Simulation summary

Task: estimate the HSE06+D3 result for Cu2ZnSiTeSe3 [Cm].
Answer: calculated Eg^dir 1.53 eV, calculated Eg^SOC 1.45 eV, mass per unit volume 5.60 g/cm3 and energy relative to competing phases 18 meV/atom